Computed values

one Ir adatom on strained Cu(100) (ε$_{xx}$ = ε$_{yy}$ = +1.5%) / GGA-PBEsol (remark: not checked against measurements) / lowest hopping diffusion barrier: 1.240 eV / exchange diffusion barrier with a surface atom: 0.499 eV